DFT results

amorphous InGaZnO₄ bearing 6.9 OH groups per square nanometer, Si atom (bonded to 2 H and 2 I, and to O of the surface) of intact adsorbed SiH2I2, at a coverage of 0.86/nm² | PBEsol ΔSCF on r2SCAN+rVV10 geometries (remark: not checked against measurements; one small patch, and a learned potential made the glass; the surface is metastable, as it has a lower form; at best metastable, as a reacted form is lower) | core-level Si 2p3/2 binding-energy shift (relative to Si bonded to 2 H and 2 I in gaseous SiH2I2) -1.13 eV
clean (111) surface of iridium, Si atom (bonded to 2 H and 2 I) of intact adsorbed SiH2I2, at a coverage of 0.98/nm² | r2SCAN ΔSCF on r2SCAN+rVV10 geometries (remark: not checked against measurements; at best metastable, as a reacted form is lower) | core-level Si 2p3/2 binding-energy shift (relative to Si bonded to 2 H and 2 I in gaseous SiH2I2, after adding the adsorbate-free surface's work function) -1.46 eV | initial-state part of the Si 2p3/2 shift (relative to Si bonded to 2 H and 2 I in gaseous SiH2I2, after adding the adsorbate-free surface's work function) 1.37 eV | final-state (screening) part of the Si 2p3/2 shift (relative to Si bonded to 2 H and 2 I in gaseous SiH2I2, after adding the adsorbate-free surface's work function) -2.83 eV